Calculated properties

rev-vdW-DF2 gives the band of the Si-H stretch of SiH bonded to three Si (one mode per cell) at the reacting site before the step Si-H* + AlMe3 → Si-AlMe2* + CH4 on Si(100)-(2×1), with one H on each dimer atom (1.2 nm² cell) a harmonic frequency of 2081 cm⁻¹. rev-vdW-DF2 predicts that the band of the bend of OH bonded to Hf and Si (one mode per cell) at the reacting site before the step O-HfCl3* + N2H4 → O-HfCl2(NHNH2)* + HCl (earlier: HfCl4 binds at O-H and loses Cl as HCl) on OH-terminated α-cristobalite SiO2(101) with 4.9 single Si-OH groups per nm² (A_cell = 1.6 nm²) (remark: such values missed their lab check in r2SCAN+rVV10) has a harmonic frequency of 1124 cm⁻¹. PBEsol at r2SCAN's lattice predicts that the (Sn_Hf–N_i) defect complex in monoclinic HfO2 (charge +2, C1 symmetry, local vibrational mode: the highest of 2) (remark: its lab check passed, but had no case like this) has a harmonic vibrational frequency of 1097 cm⁻¹.